{"formula": "Sb-doped TiSi(111)/Si(001) interface (Sb on Si site)", "case": "1.12×10¹⁴ cm⁻²", "xc": "r2SCAN", "remark": "an idealized interface; this method failed its lab check", "n-type Schottky barrier height [eV]": 0.27, "hole Schottky barrier height [eV]": 0.51}